First-principles data

When the gas-phase dissociative electron attachment e⁻ + LaCl2(OtBu) → LaCl2⁻ + OtBu is calculated with B2GP-PLYP-D3(BJ)//ωB97X-D3(BJ) (remark: not checked against measurements), the thermochemical threshold energy at 0 K is 3.85 eV. When interstitial C near the interface of amorphous Al2O3 on amorphous InGaZn4O7 (5.7 Å into the amorphous InGaZn4O7 from interface 2, bonded to 3 O at charge +4, bonded to 1 In + 2 O at charge +2) is calculated with HSE06 hybrid DFT (remark: one site in one model; one charge is only metastable; the glass itself may hold the carrier; includes a wider rearrangement of the stack; not converged with the cell's size; an unsure charge correction; its depth differs with its charge; this method missed its lab check; includes rebonding), the mass-weighted displacement ΔQ between the charge states (+4/+2) is 33.6 amu^½ Å. When the reaction SiBr2Cl* → SiBrCl* + Br* on Mo/Si-terminated tetragonal MoSi2(110) is calculated with harmonic transition-state theory on RPBE//rev-vdW-DF2, the log10 of the forward rate constant in s⁻¹ (200 °C) is 11.7, the log10 of the forward rate constant in s⁻¹ (300 °C) is 11.9, the log10 of the forward rate constant in s⁻¹ (400 °C) is 12.0 and the log10 of the backward rate constant in s⁻¹ (300 °C, per site at unit coverages) is 10.1. When Ti replacing Ga paired with Li replacing Ga in monoclinic gallium sesquioxide (charge +2, spin 3/2, on the Ga site with 4 O at a mean 1.84 Å and the Ga site with 6 O at a mean 2.00 Å, about Cs symmetry, nucleus: Li with 4 O at 1.84 to 1.93 Å, part of the defect, 1.93 Å from the atom with the most spin) is calculated with HSE06 hybrid DFT (remark: the ground state is unsure), the principal ⁷Li hyperfine value (smallest in size) is -2.74 MHz, the principal ⁷Li hyperfine value (middle in size) is -2.82 MHz and the principal ⁷Li hyperfine value (largest in size) is -4.99 MHz. We ran RPBE//r2SCAN+rVV10 on the reaction La* + 3 Cl* + CF3COOH(g) → La vacancy + LaCl2(CF3COO)(g) + HCl(g) at a top La atom (originally bonded to 8 Cl) on LaCl$_3$ (10$\bar{1}$0) (periodic surface cell, 1.96 nm² in area) (remark: r2SCAN+rVV10 missed its lab check on which materials etch) and found that its overall reaction energy per atom removed is 2.06 eV. We ran r2SCAN on HSE06 geometries on Nb replacing Hf paired with N replacing O in baddeleyite-type hafnium(IV) oxide (charge -1, spin 1/2, on the O site with 4 Hf at a mean 2.20 Å, about C1 symmetry, nucleus: Hf with 6 O at 2.06 to 2.25 Å and 1 N at 2.12 Å, 3.34 Å from the atom with the most spin, mean of 2 alike) (remark: hardly checked against measurements for such a metal; the isotropic part lacks core polarization) and found that its isotropic ¹⁷⁷Hf hyperfine coupling a is 18.0 MHz and its axial ¹⁷⁷Hf hyperfine coupling b (A∥ = a + 2b) is -0.41 MHz. When the reaction H2 → H* + H* (dissociative adsorption) on pristine InP(110) surface (slab model with a 1.47 nm² lateral cell) is calculated with ωB97M-V//r2SCAN+rVV10 (remark: r2SCAN+rVV10 missed its lab check on barriers), the activation barrier (from the adsorbed state) is 1.70 eV, the transition-state energy (relative to the separated reactants) is 1.58 eV, the reverse barrier is 1.50 eV and the overall barrier (largest rise from any state to a later one) is 1.70 eV. We ran r2SCAN meta-GGA on an O atom (bonded to 3 In; 2.70 Å from the defect) at an O vacancy holding one H (charge +1; as H on metal; the missing O was bonded to 4 In; nearest metals In at 2.2 Å, In at 2.3 Å, In at 2.3 Å, In at 2.6 Å and In at 3.9 Å) in amorphous In2O3 (remark: not checked against measurements; a learned potential made the glass; without the cell's charged background, about 0.2 eV higher per unit of positive charge; with the core hole its sign may differ) and found that its initial-state O 1s binding-energy shift (relative to its element's mean in the defect-free film) is -0.06 eV and its initial-state O 1s binding-energy shift (relative to the same atom without the defect) is 0.22 eV. We ran r2SCAN ΔSCF on HSE06 geometries on a Si atom (bonded to 1 H at 1.46 Å, 2 O at 1.62 to 1.65 Å and 1 N at 1.72 Å; bonded to the added H; 1.8 Å into the amorphous SiO2 from the interface at the Si face (0001) of 4H-SiC) at an O vacancy with added H (charge 0; spin moment 1 μB; 1.6 Å into the amorphous SiO2 from the interface at the Si face (0001) of 4H-SiC) in a stack of nitrided SiO$_2$ on the (0001) and (000-1) faces of 4H-SiC (remark: atoms' shifts narrowly missed their lab check; one small model of the interface; the mean of any spin-split line; a lower structure may be missing; the frozen core made Si's shifts 12% too large in test molecules) and found that its core-level Si 2p binding-energy shift (relative to the same atom without the defect) is -0.61 eV. We ran one-shot HSE06 on r2SCAN+rVV10 orbitals and geometries on a free-standing (101) film of 16 cation layers cut from polar orthorhombic (Pca21) Hf0.5Zr0.5O2 (polar axis c, Hf and Zr in alternate planes, bare) (remark: not checked against measurements; it may have no barrier to the lower form; only metastable; the k-mesh can miss a band edge) and found that its ionisation energy (polarization's positive face) is 3.36 eV, its ionisation energy (polarization's negative face) is 7.36 eV, its electron affinity (polarization's positive face) is 1.45 eV, its electron affinity (polarization's negative face) is 5.45 eV and its calculated band gap (counting any surface states) is 1.91 eV. We ran transition-state theory on HSE06-D3(BJ)//r2SCAN+rVV10 on the reaction N-H* + SiH3Cl → N-SiH3* + HCl (first ligand exchange) on β-Si3N4(0001) with 6.0 NH2 and 6.0 NH per nm² (1.50 nm² cell) (remark: r2SCAN+rVV10 missed its lab check on barriers; the products lie above the transition state) and found that its log10 of the rate constant of crossing the barrier in s⁻¹ (from an intermediate, 300 °C) is 8.7 and its log10 of the rate constant of crossing the barrier in s⁻¹ (from an intermediate, 400 °C) is 9.3. When the cleavage of the Si–Ge bond by aqueous OH⁻ in the Si(OH)$_3$-Ge(SiH$_3$)$_3$ cluster model of SiGe (3 extra explicit H2O, [etchant] = 1 M, associative pathway) is calculated with B3LYP-D4/C-PCM (remark: this method missed its lab check; ωB97M-V's barriers for Ge and SiGe are far above those from measured etch rates), the Gibbs energy rise at 25 °C (between the two points that set ωB97M-V's barrier) is 68.2 kJ/mol. When Rh on Ga's site in zinc-blende GaAs (space group F-43m) (net spin 2 μB at charge 0 and 3 μB at charge -1) is calculated with r2SCAN + one-dimensional multiphonon theory with HSE06 coupling (remark: the spin is unsure; the carrier changes its orbital on the way; other routes probably dominate; such values missed their lab check badly, and real capture can be far faster), the direct multiphonon capture cross-section at 300 K (electron capture at charge 0) is 4.9e-18 cm². We ran rev-vdW-DF2 on the band of the C-C stretch of CH bonded to two C and Ru (mixed with the bend of CH bonded to two C and Ru; C-C stretch of CH2 bonded to two C; the highest in wavenumber of 3 such; one mode per cell) at the reacting site after the step Si-H* + Ru(EtCp)(dmpd) → Si-Ru(EtCp)* + Hdmpd (dmpd = 2,4-dimethylpentadienyl) on Si(100)-(2×1), with one H on each dimer atom (1.2 nm² cell) (remark: the product may have lower forms) and found that its harmonic wavenumber is 1458 cm-1. We ran HSE06 (relaxed in HSE06) on oxygen interstitial (O_i) in amorphous In-Zn oxide with In:Zn = 1:2 (averaged over sites) (remark: a learned potential made the glass; not checked against measurements; it may sooner change its charge at most sites; a lower hop is often missed) and found that its lowest single-hop barrier (charge 0, the O-O bond passes to another pair of O) is 1.47 eV. We ran r2SCAN ΔSCF on r2SCAN+rVV10 geometries on an O atom (in HO3; bonded to H and O) of reacted O3 (turned into HO3 (with H from the slab, on Ge)) on Ge(100)-(2×1):H with H–Ge–Ge–H dimers (at a coverage of 0.78/nm²) (remark: other products may be lower; less sure, as electrons probably drifted into a level that the hole pulls down) and found that its core-level O 1s binding energy (from the vacuum level of the adsorbate-free surface, calibrated to one measured line) is 537.65 eV. We ran ωB97M-V with measured sublimation enthalpies on the reaction 1/2 [Cu(Me-amd)]2(g) + [Al(CH3)2Cl]2(g) → Cu(s) + Al(Me-amd)Cl2(g) + Al(CH3)3(g) + CH3(g) (Me-amd: N,N'-dimethylacetamidinate) (remark: this method missed its lab check) and found that its reaction enthalpy at 298 K is 1.09 eV. When GeH(SiH$_3$)$_2$-H + CH3CO3H + HF in water, oxidation at the Ge-H bond (cluster model of SiGe) (3 extra explicit H2O, preassociated etchant at 1 mol/L, concerted oxidation) is calculated with ωB97M-V/SMD//B3LYP-D4 (remark: this method missed its lab check), the electronic energy of the reactant complex relative to the separated reactants is -23.3 kJ/mol and the electronic energy of the product complex relative to the separated reactants is -392.6 kJ/mol. When N$_2$ on Ru(0001) + 3.1 Me-amd/nm² precoverage (1.59 nm² cell, Me-amd: N,N'-dimethylacetamidinate) is calculated with r2SCAN+rVV10//rev-vdW-DF2 (remark: the same calculation in rev-vdW-DF2 missed its lab check on clean surfaces), the adsorption energy (negative if bound) is -0.93 eV. We ran r2SCAN meta-GGA on an O atom (bonded to 4 In; 3.93 Å from the defect) at interstitial H (charge +1; as a hydroxyl; nearest metals In at 2.4 Å, In at 2.6 Å, In at 2.6 Å, In at 2.8 Å and In at 2.9 Å) in amorphous In-Ga oxide (In:Ga = 3:1) (remark: not checked against measurements; a learned potential made the glass; without the cell's charged background, about 0.2 eV higher per unit of positive charge; with the core hole its sign may differ) and found that its initial-state O 1s binding-energy shift (relative to its element's mean in the defect-free film) is -0.02 eV and its initial-state O 1s binding-energy shift (relative to the same atom without the defect) is 0.28 eV. We ran ωB97M-V without VV10//ωB97X-D3(BJ) on gaseous W(CO)5(PMe3) (name: pentacarbonyl(trimethylphosphine)tungsten) and found that its dipole moment is 5.42 D. When gaseous Ni(OH)(dmap) (name: (1-dimethylamino-2-propoxo)(hydroxo)nickel) is calculated with ωB97M-V//ωB97X-D3(BJ) (remark: not checked against measurements; spin-contaminated), the vertical ionization energy is 8.62 eV. When cadmium-doped GaP (F-43m) with a dopant concentration of 7.7×10²⁰ atoms/cm³ (3.12% of the gallium replaced) (periodically doped with neutral impurities, r2SCAN cell parameters from before doping, excluding SOC) is calculated with r2SCAN meta-GGA (remark: the same calculation in HSE06 missed its lab check), the calculated change in the band gap on doping (between the host-like band edges) is -0.065 eV. When a Ga atom (bonded to 4 O; 3.21 Å from the defect) at an O vacancy (charge +2; the missing O was bonded to 1 In, 1 Ga and 1 Zn; nearest metals Zn at 2.5 Å, In at 2.8 Å, Ga at 2.9 Å, Ga at 3.2 Å and Zn at 3.3 Å) in amorphous In-Ga-Zn oxide (In:Ga:Zn = 1:2:1) is calculated with LAK on r2SCAN geometries (remark: such values missed their lab check; a learned potential made the glass), the quadrupole coupling C_Q of ⁷¹Ga is 12.8 MHz.